Simulation summary

Q: What does rev-vdW-DF2 give for Ti(CH3CH(CH3)O)4 adsorbed on Si-terminated C54-TiSi2(111) precovered with 2.8 CH3CH(CH3)O per nm² (lateral cell area: 1.82 nm²) (remark: the surface itself rearranges; the search may have missed a lower arrangement of the layer)?
A: The max. C-C bond length (adsorbate) is 1.53 Å, the longest Ti-O bond length in the adsorbate is 1.83 Å and the length of the C–O bond in the adsorbed state is 1.42 Å.

Task: estimate the r²SCAN on r²SCAN+rVV10 geometries result for a Cl atom (bonded to W; accepting 2 H bonds from O; one of 3 alike) of intact adsorbed WOCl4 on α-Al2O3 (0001) (hydroxylated, bridging OH: 15.3 nm⁻²) (coverage 0.73 × 10¹⁴ cm⁻²) (remark: a bond of the surface opens).
Answer: Bader charge on Cl in the ground state -0.53 e and highest minus lowest initial-state Cl 2p3/2 core-level shift (CLS) among like atoms 0.15 eV

Task: estimate the transition-state theory on r²SCAN+rVV10 with PBEsol's prefactor result for a single chlorine atom on the (100) face of molybdenum (remark: this method missed its lab check on barriers; the slab's magnetism may be an artefact).
Answer: adatom hop rate per path along the easy diffusion direction at 25 °C 1.2e+10 s⁻¹, adatom hop rate per path along the easy diffusion direction at 100 °C 3.5e+10 s⁻¹ and adatom hop rate per path along the easy diffusion direction at 250 °C 1.2e+11 s⁻¹

Q: What does r²SCAN+rVV10 give for a shorted capacitor of polar (Pca21) Hf0.5Zr0.5O2 (001) on Ti-ended TiN(111) and under Nb-ended NbN(111) (8 cation planes thick, ordered alloy, rock-salt TiN and rock-salt NbN strained to fit the film, abrupt single-domain model, polarization counted from cubic fluorite, polarized toward the top interface) (remark: not checked against measurements; an electrode reconstructed)?
A: The zero-field out-of-plane polarisation of the structure at the film centre, referenced to the cubic fluorite phase is 49.3 μC/cm², the displacement field D in the middle of the film is 47.9 μC/cm² and the out-of-plane lattice strain in the center of the film relative to bulk under the same in-plane strain is 0.1 %.

Q: What does HSE06 on r²SCAN+rVV10 geometries give for a vacuum-separated HfO2 (101) slab containing 8 cation planes and constructed from the non-centrosymmetric orthorhombic structure (space group Pca2_1) (P_s ∥ c, each face modified by 1 × (3 O out, 2 N in) per 36 Å² cell, faces labeled by P as cut) (remark: not checked against measurements; the film left that phase as it relaxed, and what it became depends on the search; the bare film is only metastable)?
A: The formation energy from the clean slab per 2 N substituted for 3 O (NH3 consumed, H2O released, negative if exothermic) is 3.344 eV.

Task: estimate the HSE06-D3(BJ)//r²SCAN+rVV10 result for the reaction F* + H* → HF(g) (recombinative desorption) at two bonded surface atoms (Ge-F and Ge-H) on otherwise H-terminated Ge(110) (lateral cell area of 1.36 nm²) (remark: not checked against measurements).
Answer: net reaction energy to the desorbed, separated products 1.66 eV, energy change of reaction up to the adsorbed products 1.35 eV and E_des of the gaseous product 0.31 eV

Task: estimate the r2SCAN result for a Ga atom (bonded to 4 O; 3.44 Å from the defect) at interstitial H (charge -1; as a hydroxyl; nearest metals Zn at 2.2 Å, Ga at 2.6 Å, Ga at 2.7 Å, Ga at 2.8 Å and Ga at 2.9 Å) in amorphous gallium zinc oxide with an atomic Ga:Zn ratio of 5:1 (remark: not checked against measurements; a learned potential made the glass; metals trap two of the electrons; includes a lasting rearrangement of the glass; without the cell's charged background, about 0.2 eV higher per unit of positive charge; with the core hole its sign may differ).
Answer: Ga 1s BE shift (initial state only) vs. mean Ga BE of the defect-free film 0.23 eV and initial-state ΔBE(Ga 1s) vs. the same atom without the defect 0.17 eV

Q: What does a collision-limit estimate on CCSD(T)//PBE0-D3(BJ) give for the gas-phase reaction [B(SiH3)3]2 → 2 B(SiH3)3 (remark: not checked against measurements)?
A: The upper-limit estimate of log10(k_∞ / s⁻¹) at T = 200 °C is -2.9, the upper-limit estimate of log10(k_∞ / s⁻¹) at T = 300 °C is 1.1 and the upper-limit estimate of log10(k_∞ / s⁻¹) at T = 400 °C is 3.8.